Simulation summary

At the DFT-r2SCAN level, an interstitial P atom (Pᵢ) in titanium aluminum nitride TiAlN₂ (I4₁/amd, tetragonal) (another low-energy site, P kicks out an N and takes its site, P next to 3 Al, 3 Ti and 2 N, host N displaced off lattice sites, 0.08 Å from the nearest ideal N site) shows a P LVM energy (lowest of 3 modes, fixed host) of 53 meV, an energy quantum of the second-highest of the three localised phosphorus vibrations with the host held fixed of 60 meV and a highest of the three localised-mode energies of phosphorus (frozen host) of 67 meV.
At the DFT-r2SCAN level, interstitial P in WC (P-6m2) (most stable site, P takes a site of C and pushes that atom out, P next to 6 W and 9 C, host C displaced off the lattice sites) shows a P LVM energy (lowest of 3 modes, fixed host) of 59 meV, an energy quantum of the second-highest of the three localised phosphorus vibrations with the host held fixed of 62 meV and a highest of the three localised-mode energies of phosphorus (frozen host) of 64 meV.